First-principles data

BBB* dissociation to B2* + B* on the NiSi(111) surface exposing both Ni and Si was studied in rev-vdW-DF2 (remark: the saddle has no imaginary mode on a rigid slab; the barrier may be too low, as DFT didn't follow the whole path), where its length of the breaking B-B bond at the TS equals 2.44 Å, its transition-state net Bader charge of the adsorbate equals -3.20 e and its ZPE correction to Ea,fwd equals -0.03 eV.

Within rev-vdW-DF2, B2* → 2 B* on Al/Ni-terminated NiAl(110) (remark: the saddle has no imaginary mode on a rigid slab; the surface itself rearranges) is found to have a length of the breaking B-B bond at the TS of 2.53 Å, a transition-state net Bader charge of the adsorbate of -1.98 e and a ZPE correction to Ea,fwd of -0.03 eV.

Within rev-vdW-DF2, the reaction B2* → 2 B* on Al-terminated Al3Ti(110) (remark: the saddle has no imaginary mode on a rigid slab; a lower path, on which other bonds change too, may exist) is found to have a length of the breaking B-B bond at the TS of 2.96 Å, a transition-state net Bader charge of the adsorbate of -4.03 e and a ZPE correction to Ea,fwd of -0.07 eV.

the elementary step c-[BBB]* → BBB* on Mo(110) was studied in rev-vdW-DF2, where its length of the breaking B-B bond at the TS equals 2.08 Å, its magnitude of the imaginary frequency at the transition state in the rigid-slab approximation equals 285 1/cm, its transition-state net Bader charge of the adsorbate equals -1.28 e and its ZPE correction to Ea,fwd equals -0.02 eV.

Within rev-vdW-DF2, the reaction BBB* → B2* + B* on Si-terminated NiSi2(111) (remark: the surface itself rearranges) is found to have a length of the breaking B-B bond at the TS of 2.40 Å, a magnitude of the imaginary frequency at the transition state in the rigid-slab approximation of 296 1/cm, a transition-state net Bader charge of the adsorbate of -2.37 e and a ZPE correction to Ea,fwd of -0.02 eV.